Calculated properties

Q: What does r²SCAN give for Y3NiGa2 [Pnma]?
A: The heat of formation is -0.61 eV atom⁻¹.

Q: What does r²SCAN give for Ni$_2$CoSe$_2$ [Ibam, orthorhombic]?
A: The heat of formation is -0.15 eV atom⁻¹.

Q: What does r²SCAN give for La$_2$Pt$_3$Zn$_6$ [P-62m, hexagonal]?
A: The heat of formation is -0.70 eV atom⁻¹.

Q: What does r²SCAN give for Cs$_2$K$_2$Cd$_3$O$_5$ [P-1, triclinic]?
A: The heat of formation is -1.28 eV atom⁻¹.

Q: What does r2SCAN+rVV10 give for Ba$_2$GeSbTe$_5$ [Cmc2$_1$, orthorhombic]?
A: The heat of formation is -1.00 eV atom⁻¹.

Q: What does r2SCAN+rVV10 give for Rb$_2$NaRhBr$_6$ [P-3m1, trigonal]?
A: The heat of formation is -1.39 eV atom⁻¹.

Q: What does r2SCAN+rVV10 give for BaRhBiSb [Cmcm]?
A: The heat of formation is -0.76 eV atom⁻¹.

Q: What does r²SCAN give for Mg$_4$CuIn [C2/c, monoclinic]?
A: The heat of formation is -0.09 eV atom⁻¹.

Task: estimate the r²SCAN result for TaRh2 [Pnma].
Answer: heat of formation -0.62 eV atom⁻¹

Task: estimate the r²SCAN result for TlYIn$_2$O$_6$ [R3, rhombohedral].
Answer: heat of formation -2.05 eV atom⁻¹

Q: What does r2SCAN+rVV10 give for Fr$_3$PtH$_5$ [P4/mbm, tetragonal]?
A: The heat of formation is -0.40 eV atom⁻¹.

Task: estimate the r²SCAN result for Ho(OH)S [P2$_1$/m, monoclinic].
Answer: heat of formation -2.30 eV atom⁻¹

Task: estimate the r2SCAN+rVV10 result for NaCdSe [P-1, triclinic].
Answer: heat of formation -0.83 eV atom⁻¹

Q: What does r2SCAN+rVV10 give for CePuH2Br4 [P-6m2]?
A: The heat of formation is -1.64 eV atom⁻¹.

Task: estimate the r²SCAN result for Mg$_2$AuZn [P4/mmm, tetragonal].
Answer: heat of formation -0.35 eV atom⁻¹

Task: estimate the r2SCAN+rVV10 result for Tl$_3$CrU$_3$S$_8$ [R-3m, rhombohedral].
Answer: heat of formation -1.26 eV atom⁻¹

Q: What does r²SCAN give for Ba$_{12}$Cu$_5$In [Immm, orthorhombic]?
A: The heat of formation is -0.04 eV atom⁻¹.

Task: estimate the r²SCAN result for Cs$_2$CuH$_5$ [I4mm, tetragonal].
Answer: heat of formation -0.10 eV atom⁻¹

Task: estimate the r²SCAN result for Ca$_2$ZnCrN$_4$ [Pmn2$_1$, orthorhombic].
Answer: heat of formation -0.83 eV atom⁻¹

Q: What does r²SCAN give for NaLi(NO$_3$)$_2$ [C2/c, monoclinic]?
A: The heat of formation is -0.98 eV atom⁻¹.

Q: What does r²SCAN give for La12Co6Ge [Im-3]?
A: The heat of formation is -0.08 eV atom⁻¹.

Task: estimate the r²SCAN result for Sc$_2$NiPtBi$_2$ [Pm, monoclinic].
Answer: heat of formation -0.87 eV atom⁻¹

Q: What does r2SCAN+rVV10 give for Rb2ZrBi2 [Ibam]?
A: The heat of formation is -0.48 eV atom⁻¹.

Task: estimate the r²SCAN result for V12WAl3 [Pmmm].
Answer: heat of formation -0.14 eV atom⁻¹